Calculated properties

K$_{2}$LiCoH$_{6}$ [Fm$\bar{3}$m, #225] by HSE06 → theoretical E$_{g}$ 4.12 eV
Ba$_{2}$SrI$_{6}$ [P$\bar{6}$2m, #189] by HSE06 → theoretical E$_{g}$ 3.70 eV
Li2ZnO2 [I-42d] by r²SCANh → theoretical E$_{g}$ 3.75 eV
La3SbSe6 [Pm] by HSE06 → theoretical E$_{g}$ 1.82 eV
Co$_{2}$Be$_{7}$Si$_{2}$ [P3m1, #156] by r²SCAN → theoretical E$_{g}$ 0.00 eV
CrBr2 [I41/a] by r²SCAN+U+rVV10 → theoretical E$_{g}$ 1.27 eV
YNiGaGe$_{2}$ [Cmmm, #65] by r²SCAN → theoretical E$_{g}$ 0.00 eV
RbCu3Br4 [P2] by r²SCAN+rVV10 → theoretical E$_{g}$ 1.87 eV